Computed values

compound; space group; method; result
CoNiCuGa intermetallic; F-43m, No. 216; DFT (r2SCAN); "mean Co Bader volume 11.4 Å3; mean Ni Bader volume 11.9 Å3; mean Cu Bader volume 11.1 Å3; mean Ga Bader volume 11.8 Å3"
sodium barium bismuth oxide (NaBa4Bi3O12); Im-3m, No. 229; DFT (r2SCAN); "mean Na Bader volume 7.3 Å3; mean Ba Bader volume 23.8 Å3; mean Bi Bader volume 12.0 Å3; mean O Bader volume 14.6 Å3"
Sc3CoPd2 intermetallic; P4/mmm, No. 123; DFT (r2SCAN); "mean Sc Bader volume 10.9 Å3; mean Co Bader volume 21.4 Å3; mean Pd Bader volume 24.4 Å3"
Br5 I2 Mg2 Rb3; I4/mmm, No. 139; r2SCAN+rVV10; "mean Rb Bader volume 28.8 Å3; mean Mg Bader volume 6.0 Å3; mean I Bader volume 58.0 Å3; mean Br Bader volume 37.0 Å3"
pyrochlore Hg2Ru2O7; -; DFT (r2SCAN); "mean Hg Bader volume 17.4 Å3; mean Ru Bader volume 9.7 Å3; mean O Bader volume 11.3 Å3"
GdCuZn2 intermetallic; Cmcm, No. 63; DFT (r2SCAN); "mean Gd Bader volume 18.1 Å3; mean Cu Bader volume 16.8 Å3; mean Zn Bader volume 17.5 Å3"
C14H11N3O5; P-1, No. 2; r2SCAN+rVV10; "mean C Bader volume 10.0 Å3; mean H Bader volume 5.9 Å3; mean O Bader volume 16.4 Å3; mean N Bader volume 8.4 Å3"
La5Y3P8; R-3m; r2SCAN+rVV10; "mean La Bader volume 21.8 Å3; mean Y Bader volume 15.8 Å3; mean P Bader volume 32.1 Å3"